First-principles data

| Compound | Symmetry | System | Theory | Remark | Lowest ω_opt(Γ) (< 0 if imaginary) [1/cm] |
|---|---|---|---|---|---|
| yttrium scandium aluminum nitride (YSc2AlN4) | Pm | - | PBEsol | - | 98.75 |
| CGeSi2 | I-42d | +2% equibiaxial strain in (001), other strain components zero | PBEsol | - | 146.9 |
| ordered Zn0.5Cd0.5Cu2SiSe4 | Pm | - | PET-OMat-S+D3(BJ) (machine-learned potential) | - | 35.84 |
| Ga5AlAs6 | R3 | - | PET-OMat-S (machine-learned potential) | - | 56.17 |
| InTiCN | R3m | - | PET-MAD-S 1.6 (machine-learned potential) | - | -82.21 |
| Sn3S2Se4 | C2/m | - | PBE+D3(BJ) | - | 54.99 |
| trichromium silicide (Cr3Si) | Fm-3m | - | PBEsol | - | 187.1 |
| titanium niobium silicide (TiNbSi2) | R-3m | - | SevenNet-l3i5 (machine-learned potential) | doubtful: it relaxed to a cell whose proportions differ from the given one's by over 8% | 182.1 |
| AsBiGaIn | Pmm2 | - | LDA | - | 32.33 |
| intermetallic PtPdCo4 | R-3m | - | EAM (force field) | - | -92.15 |
| GeIrRuSi | P4mm | -1% (001) biaxial strain | PBEsol | - | 49.19 |
| 1H-CaAlSi | P-6m2 | - | PBE | - | 100.9 |